Calculated properties

The hydrogen interstitial in c-BN (total spin moment of 1 μB in the 0 charge state and 0 μB in the -1 charge state, with a metastable structure in the 0 charge state) was studied in DFT (r2SCAN) (remark: this method missed its lab check), where its transition level ε(-/0) measured from the VBM equals 3.17 eV and its transition level ε(-/0) measured down from the CBM equals 1.83 eV.

polar Pca2₁ ZrO2 with cation-site fractions of 3.12% Ge and 3.12% Ce (stress-free, single Zr30GeCeO64 special quasirandom structure, collective polarization reversal through the nonpolar tetragonal intermediate) was studied in r2SCAN+rVV10, where its cell volume per cation at the saddle point equals 34.22 Å3 and its computed energy band gap (at the transition state) equals 2.5 eV.

Within r2SCAN+rVV10, Au/WC(0001) (W-terminated, clean), single adatom (remark: this method missed its lab check on barriers) is found to have a minimum activation energy for surface diffusion by hopping of 0.312 eV.

H2 on Rh(211) with 2.8 preadsorbed CH2CHCH2 per nm² (1.07 nm² surface supercell) was studied in rev-vdW-DF2 (remark: an adsorbed state may be short-lived; it may split as it lands), where its net charge of the adsorbed species by Bader analysis equals -0.01 e, its adsorption-induced work function shift Δφ equals -0.05 eV and its highest unscaled harmonic adsorbate frequency ω_max equals 2244 1/cm.

Within ωB97M-V/C-PCM//B3LYP-D4, the aqueous reaction HBr + AlCl2(SbH2)(H2O) → AlBrCl2(H2O) + SbH3 (undissociated molecules at 1 mol/L in pure water, no explicit solvent) (remark: checked against only a few measurements) is found to have a ΔG_rxn at 25 °C of -105.8 kJ mol⁻¹.

Within DD-PBE0 on HSE06 geometries, In on C's site in C in Fd-3m (charge 0, spin 1/2, about C3v symmetry, nucleus: C with 4 C at 1.52 to 1.55 Å, 2.27 Å from the atom with the most spin, mean of 3 alike) is found to have a carbon-13 contact hyperfine coupling of 28.0 MHz, a b(¹³C) (where A∥ = a + 2b) of 5.70 MHz and a Voronoi atomic spin population ρ of 0.042 electrons.

Within ωB97M-V/C-PCM//B3LYP-D4, SiF3–NHBH2 + H2O (aqueous Si–N cleavage, SiBN cluster model) (model with 3 extra explicit waters, reacting associatively in pure water) (remark: this method missed its lab check; no saddle was found, so a constrained structure stands in for it; in ωB97M-V/SMD it lies below a neighboring minimum, so is no barrier from that side) is found to have a G_rel of the 1st TS (forming Si–O bond, 25 °C, zero at separated reactants) of 34.4 kJ mol⁻¹.

Within r2SCAN on HSE06 geometries, Sr on Hf's site next to Ta on Hf's site in HfZrO4 in Pc (polar orthorhombic phase, Hf and Zr in alternate (001) planes, charge -2, spin 1/2, about C1 symmetry, nucleus: Ta with 7 O at 2.02 to 2.33 Å, part of the defect and with the most spin) is found to have a Voronoi atomic spin population ρ of 0.639 electrons.

the gas-phase ligand-exchange reaction NbI5 + Al(C2H5)3 → Nb(C2H5)I4 + Al(C2H5)2I was studied in CCSD(T)//ωB97X-D3(BJ) (remark: not checked against measurements), where its enthalpy change of the reaction at 298 K equals -56.2 kJ mol⁻¹.

Within r2SCAN + one-dimensional multiphonon theory with HSE06 coupling, an arsenic dopant on a nitrogen site next to a nitrogen-site vacancy in GaN (spin-polarized, total moment 1 μB at charge state 0 and 0 μB at charge state -1) (remark: such values missed their lab check badly, and real capture can be far faster) is found to have a direct MPE electron capture cross section at 300 K (initial charge 0) of 1.9e-17 cm².

Within hybrid DFT (HSE06), a carbon dopant on an oxygen site next to the hydrogen interstitial in ferroelectric orthorhombic HfO2 (charge 0, spin 1/2, on the O site with 3 Hf at a mean 2.10 Å, about C1 symmetry, nucleus: Hf with 6 O at 2.05 to 2.27 Å and 1 C at 2.27 Å, 2.27 Å from the atom with the most spin) (remark: this charge is never the stable one; the electron may be partly the host's own; the isotropic part lacks core polarization) is found to have a Hf-177 isotropic HFCC of 72.3 MHz and an axial part (A∥ − A_iso)/2 of the ¹⁷⁷Hf hyperfine tensor of 7.53 MHz.

Within binary-encounter-Bethe (BEB) theory on G0W0 levels//ωB97X-D3(BJ), gaseous ZrO (name: zirconium monoxide) (remark: not checked against measurements; a ground state's spin is unsure; spin-contaminated) is found to have a total ionization cross section at an incident electron energy of 50 eV of 7.57 Å², a total ionization cross section at an incident electron energy of 70 eV of 7.63 Å², a total ionization cross section at an incident electron energy of 100 eV of 7.23 Å², a total ionization cross section at an incident electron energy of 200 eV of 5.64 Å², a total ionization cross section at an incident electron energy of 500 eV of 3.30 Å² and a total ionization cross section at an incident electron energy of 1000 eV of 2.00 Å².

Within harmonic transition-state theory on rev-vdW-DF2, the reaction Ni(EtCp)2* → Ni(cyclo[C(CHCH3)CHCHCHCH])(EtCp)* + H* on Ni/Si-terminated NiSi(111) precovered with 2.6 H per nm² (1.54 nm² cell) (remark: this method missed its lab check on clean surfaces' barriers; any barrier to entering the layer is left out; may be too fast, as any rise to the separated fragments isn't counted) is found to have a decadic logarithm of the reactive sticking coefficient at 300 °C in the absence of blocking by the layer of 0.0.

Within DFT (PBEsol), the band of the O-H stretch of hydrogen-bonded OH bonded to Si (one mode per cell) at the reacting site before the step O-Hf(C5H5)2Cl* + H2O → O-Hf(C5H5)2(OH)* + HCl (earlier: HfCp2Cl2 binds at O-H and loses Cl as HCl) on Q³ α-cristobalite SiO2(101) surface (4.9 SiOH nm⁻²) (1.6 nm² supercell) (remark: such values missed their lab check in r2SCAN+rVV10) is found to have a vibrational frequency in the harmonic approximation of 3367 1/cm.

Within r2SCAN+rVV10, Cu2O(111) (initially clean) + 7.3 HBr(ads) per nm² (surface unit cell of 1.24 nm²) (remark: a rebuilt layer, which a real surface needn't reach) is found to have a vacuum level shift relative to the unmodified surface, referenced to the electrostatic potential deep in the slab of 0.14 eV.

Ti at the coherent twin boundary of a Σ3 (111)[1-10] symmetric tilt bicrystal of fcc Al (solute in place of Al, solute density per area 2.89 nm⁻²) was studied in PBEsol + Landauer transport (remark: the same calculation in r2SCAN missed its lab check on pure metals' clean boundaries; the solute hardly binds there; the solute's site lies off the boundary plane; may not be converged), where its ΔRA relative to the clean boundary equals 0.319 fΩ m², its RA equals 0.450 fΩ m², its average electron reflection coefficient equals 39.9 % and its areal Landauer conductance equals 0.8849 ×10¹⁵ S/m².